Calculated properties

We ran r²SCAN on Se at the Σ9 (114)[1-10] symmetric tilt grain boundary in bcc Mo (one solute atom per 0.84 nm²) (remark: not checked against measurements) and found that its free-surface segregation energy from a substitutional site in bulk Mo (negative if bound) (solute left where the cleavage finds it) is -4.57 eV.
When gaseous IrF3(NH2) (name: amidotrifluoroiridium) is calculated with G0W0@ωB97X-D3(BJ)//ωB97X-D3(BJ) (remark: not checked against measurements), the binding energy of occupied level 25 (counted from the highest, with levels of like energy grouped) is 27.9 eV, the binding energy of occupied level 26 (counted from the highest, with levels of like energy grouped) is 28.7 eV, the binding energy of occupied level 27 (counted from the highest, with levels of like energy grouped) is 35.3 eV, the binding energy of occupied level 28 (counted from the highest, with levels of like energy grouped) is 36.3 eV and the binding energy of occupied level 29 (counted from the highest, with levels of like energy grouped) is 37.0 eV.
When Ga vacancy near the pseudomorphic Al₀.₂₅Ga₀.₇₅N/GaN(0001) interface (4.2 Å into the Al0.25Ga0.75N from interface 1, the Ga face, (0001), of GaN against Al0.25Ga0.75N) is calculated with TASK (remark: one site in one model; a metastable level in HSE06; a broken-symmetry spin state; the same calculation in HSE06 missed its lab check), the transition level above valence band of GaN (+1/0) is 0.02 eV.
When one impact of a neutral 25 eV Ar atom on Si(111)-H (one H per top Si atom) with Br substituted for H at 5.2 nm⁻² (normal incidence at 0 K, aimed 0.1 Å off the highest Si, the path missing an H 1.5 Å above the top by 0.11 Å and a top-level Si by 0.10 Å, z measured downward from the host's highest atom, negative above it) is calculated with r²SCAN molecular dynamics (remark: one trajectory, not a mean), the kinetic energy of the projectile (at 35.3 fs) is 8.55 eV, the kinetic energy of the projectile (at 47.2 fs) is 3.13 eV, the kinetic energy of the projectile (at 154.3 fs) is 0.14 eV, the kinetic energy of the projectile (at 260.7 fs) is 1.59 eV, the kinetic energy of the projectile (at 300.9 fs) is 2.18 eV and the kinetic energy of the projectile (at 357 fs) is 2.21 eV.